Simulation summary

Within one-shot HSE06 on r2SCAN+rVV10 orbitals and geometries, a t-ZrO2 (001) slab in vacuum (P42/nmc, 8 cation layers) (Miller indices based on a 3.6 × 3.6 × 5.2 Å unit cell, relaxed in-plane lattice constants, areas taken before relaxation, unpassivated) (remark: not checked against measurements) is found to have a bulk energy of the parent phase with respect to monoclinic P21/c bulk of 96.6 meV per cation.

a free-standing (111) slab of cubic (Fm-3m) HfO2 with 5 cation layers (in-plane lattice relaxed, with areas as cut, bare, held to its symmetry) was studied in r2SCAN on r2SCAN+rVV10 geometries (remark: not checked against measurements), where its bulk energy of the parent phase with respect to monoclinic P21/c bulk equals 233.2 meV per cation.

Within r2SCAN on r2SCAN+rVV10 geometries, a free-standing (011) slab of polar orthorhombic (Pca21) Hf0.5Zr0.5O2 with 8 cation layers (polar axis c, Hf and Zr in alternate planes, with 2 × (F⁻ added on the positive face and O replaced by F on the negative face) per 37 Å² cell, faces named by its polarization as cut) (remark: not checked against measurements) is found to have a bulk energy of the parent phase with respect to monoclinic P21/c bulk of 54.6 meV per cation.